First-principles data

formula & case & theory & isotropic part of the nitrogen-14 hyperfine tensor [MHz] & ¹⁴N dipolar HFCC A_dip (A∥ = A_iso + 2A_dip) [MHz] & ¹⁴N NQCC [MHz] & Voronoi atomic spin population ρ [electrons] \\
\hline
w-AlN & Tc dopant on an Al site (TcAl), charge -1, spin 5/2, about C3v symmetry, nucleus: N with 3 Al at 1.84 to 1.85 Å and 1 Tc at 2.14 Å, 2.14 Å from the atom with the most spin & PBEsol on HSE06 geometries & 0.96 & 0.00 & 0.49 & 0.196 \\
alpha-GaN & Sc–Zn defect pair (ScGa–ZnGa), charge 0, spin 1/2, about Cs symmetry, nucleus: N with 3 Ga at 1.95 Å and 1 Zn at 2.22 Å, with the most spin & PBEsol on HSE06 geometries & 9.88 & 13.4 & 1.28 & 0.283 \\
hexagonal BN & O–O defect pair (ON–ON), at the measured lattice, charge +1, spin 1/2, about Cs symmetry, nucleus: N with 3 B at 1.44 to 1.46 Å, 1.46 Å from the atom with the most spin & PBEsol on HSE06 geometries & 9.36 & 1.70 & -0.62 & 0.034 \\